First-principles data

At the r2SCAN+rVV10 level, ordered K$_{0.25}$Li$_{0.75}$CaCl$_3$ (space group No. 204) shows an energy of formation of -2.51 eV per atom.
According to DFT-r2SCAN, Cm$_2$SCl$_4$ (space group No. 15) has an energy of formation of -2.49 eV per atom.
According to DFT-r2SCAN, Pt2SnSb (space group P-6m2) has an energy of formation of -0.53 eV per atom.
According to r2SCAN+U, BaCoAtO$_6$ (space group No. 149) has an energy of formation of -1.29 eV per atom.
At the DFT-r2SCAN level, cubic argentous oxide shows an energy of formation of -0.15 eV per atom. In the lab, it shows a formation enthalpy of -31 kJ/mol (cubic, 298 K).
According to DFT-r2SCAN, Sr$_5$Pb$_4$ (space group No. 62) has an energy of formation of -0.69 eV per atom.
At the DFT-r2SCAN level, Zr$_2$Nb$_4$Ge$_3$C$_3$ (space group No. 15) shows an energy of formation of -0.70 eV per atom.
According to DFT-r2SCAN, CsNp$_2$O$_7$ (space group No. 10) has an energy of formation of -2.70 eV per atom.
At the DFT-r2SCAN level, La4NiB14 (space group P4/mnc) shows an energy of formation of -0.52 eV per atom.
At the r2SCAN+rVV10 level, C22H24CuN6O10 (space group P-1) shows an energy of formation of -0.40 eV per atom.
At the r2SCAN+rVV10 level, MgGe$_3$Br$_8$ (space group No. 166) shows an energy of formation of -0.83 eV per atom.
According to DFT-r2SCAN, YAg$_2$SnS$_4$ (space group No. 10) has an energy of formation of -0.92 eV per atom.
According to r2SCAN+rVV10, ordered Hg$_{0.5}$Cd$_{0.5}$Se (space group No. 122) has an energy of formation of -0.47 eV per atom.
At the r2SCAN+rVV10 level, Y$_2$TiTe$_4$ (space group No. 12) shows an energy of formation of -1.41 eV per atom.
At the r2SCAN+U level, Na2MgMnF6 (space group P21/c) shows an energy of formation of -3.25 eV per atom.
According to DFT-r2SCAN, Na2LaIrH8 (space group P-3m1) has an energy of formation of -0.49 eV per atom.